HSE06 hybrid DFT run on Na3MgHP2O8 [P-1, #2], Ge on the P site (Ge(P)), 1 in 6 finished: theoretical widest gap in the density of states around EF = 4.494 eV, theoretical E_LUMO − E_HOMO = 1.854 eV, net spin magnetic moment per cell = 1 μB, largest local magnetic moment (spin contribution) = 0.749 μB
vdW-DF2 run on antiperovskite La3InO [Pm-3m], neutral La vacancy, 40-atom cell, from the pure elements (remark: doubtful: it includes the strain energy of another functional's geometry) finished: formation energy E_f = 0.66 eV
DFT-LDA run on Zn3TeSe2 [I2_12_12_1, #24] finished: heat of formation = -0.41 eV atom⁻¹
HSE06 hybrid DFT run on Mg4Pd5Cu [P4/mmm], (110) surface, 8.9 Å film (remark: doubtful: it includes the strain energy of another functional's geometry) finished: E_surf = 1.18 J/m²
PET-OMAD-S+D3(BJ) (machine-learned potential) run on ordered W0.6Mo0.4S2 [Cm, #8] finished: lowest zone-center optical phonon frequency (negative if imaginary) = 64.17 cm-1
HSE06 hybrid DFT run on Sc3RhGaAl2Sn2, (010) film, about 12 Å thick ({10-10} on the underlying hexagonal axes), with Mg for the outermost Sc finished: DOS near EF (about ±0.2 eV) = 0.335 states/eV per atom
DFT (PBEsol) run on ordered In0.2Ga0.2Al0.6Sb [R3m, #160], As on the Sb site (As(Sb)) (site 3 of 5), 1 in 20 finished: theoretical E_LUMO − E_HOMO = 0.084 eV
r2SCAN meta-GGA run on monazite-type lanthanum orthovanadate, In on the vanadium site (In(V)), 1 in 4 finished: net spin magnetic moment per cell = 2 μB, largest local magnetic moment (spin contribution) = 0.886 μB
DFT (PBEsol) run on Lu2ZrO5 [Cmcm, #63] finished: V/N = 14.8 Å³ per atom
HSE12 run on SrSiAs2, film, in (110) orientation,, about 10 Å thick (on the ordered crystal's own axes) finished: theoretical lowest direct band-gap energy E_dir = 2.108 eV
DFT (PBEsol) run on SrMg4(001) [I4/m, #87], 10.6 Å film finished: DOS near EF (about ±0.2 eV) = 0.708 states/eV per atom
WC run on ordered RbCl0.2I0.8(010) [Immm, #71], 10.8 Å film (remark: doubtful: it includes the strain energy of another functional's geometry) finished: E_surf = 0.11 J/m²
MACE-MPA-0 (machine-learned potential) run on TiNiCuAl [Imm2] finished: longitudinal acoustic velocity (polycrystalline average) = 6.088 km s⁻¹, transverse sound velocity vt of the polycrystalline aggregate = 3.100 km s⁻¹, Debye temperature derived from elastic moduli = 437.5 K
r2SCAN meta-GGA run on Hf3N [P6_322, #182], neutral Ne interstitial (Ne(i)), 24-atom cell, Hf-rich finished: formation energy E_f = 4.90 eV
DFT (PBEsol) run on Ti3In2Se6 [C2/m, #12] finished: lattice constant a = 6.137 angstrom, b lattice parameter = 10.64 angstrom, cell length c = 7.928 angstrom
DFT-LDA run on Ag6SnSb [P4/mmm, #123], Cd on the Sn site (Cd(Sn)), 1 in 4 (remark: doubtful: it includes the strain energy of another functional's geometry) finished: energy of substitution = -0.15 eV
r2SCAN-L run on AgCu2SbSe4 [I-42m, #121] finished: DOS near EF (about ±0.4 eV) = 0.288 states/eV per atom
DFT (PBEsol) run on Fe11RuSi2 [Cm, #8], close pair finished: DOS near EF (about ±0.4 eV) = 0.888 states/eV per atom, near-EF spin polarization = 23.53 %, net spin magnetic moment per cell = 45.27 μB, largest local magnetic moment (spin contribution) = 2.435 μB, pairwise interaction energy ΔE_int (positive = repulsive) = -0.528 eV
HSE06 hybrid DFT run on TaIrSi(110) [Pnma, #62], 6.5 Å film (remark: doubtful: it includes the strain energy of another functional's geometry) finished: E_surf = 3.03 J/m²
r2SCAN meta-GGA run on TiMnSb(001) [P4/nmm, #129], 6.0 Å film finished: theoretical band-gap energy = 0.00 eV
HSE06 hybrid DFT run on Zr4TiN5 [I4/m] finished: DOS near EF (about ±0.2 eV) = 0.336 states/eV per atom
SCAN run on SnPtO4, Ge on the Sn site (Ge(Sn)) in a sheet, 25% Ge finished: E_vac − E_CBM = 5.15 eV
WC run on NiCu2Al(100) [I-4m2, #119], 7.2 Å film (remark: doubtful) finished: DOS near EF (about ±0.2 eV) = 0.403 states/eV per atom
B1WC run on SrPb3O4 [Pm-3m, #221] (remark: doubtful: it includes the strain energy of another functional's geometry) finished: mixing energy relative to SrO and PbO in the Fm-3m structure = -35.68 meV per atom
BEEF-vdW run on Hf2NiSi2 [P4/mbm, #127], neutral Si vacancy (V(Si)), 30-atom cell, from the pure elements (remark: doubtful: it includes the strain energy of another functional's geometry) finished: formation energy E_f = 2.45 eV
HSE06 hybrid DFT run on α-lithia, Ru on the Li site (Ru(Li)), 1 in 32 (remark: doubtful: two programs disagree under PBEsol) finished: largest local magnetic moment (spin contribution) = 2.235 μB
r2SCAN+D3(BJ)-ATM run on Ba2Ca2As2O [I4/mmm, #139], Ge on the As site (Ge(As)), 1 in 10 finished: energy of substitution = 2.57 eV
r2SCAN meta-GGA run on RhPt3 [Pm-3m, #221] finished: lattice constant a = 3.906 angstrom
DFT (PBEsol) run on Ti3Mo3Ge2Si [P31m, #157], neutral Mo vacancy (V(Mo)), 27-atom cell, from the pure elements finished: formation energy E_f = 1.57 eV
DFT (PBEsol) run on La8AuZn2(100) [C2/m, #12], 9.0 Å film finished: theoretical band-gap energy = 0.00 eV
DFT (PBEsol) run on AgAl [Pmmn], (001) surface, 9.4 Å film (remark: doubtful) finished: DOS near EF (about ±0.2 eV) = 0.427 states/eV per atom
PET-OMat-S (machine-learned potential) run on TaPd2Zn [P4/mmm] finished: heat of formation = -0.44 eV atom⁻¹